DFT results

According to DFT (PBEsol), a N-on-O substitution (next to 4 Mg and 2 Zn) in monoclinic MgZnO2 [P2/m, #10] (1-in-16 replacement) has a total magnetic moment per cell of 1 μ_B and a maximum local spin moment of 0.409 μ_B.

At the DFT (r2SCAN) level, a neutral Mg vacancy in MgAc2O4 [I4/mmm] (35-atom cell) shows a total magnetic moment per cell of 2 μ_B and a maximum local spin moment of 0.306 μ_B.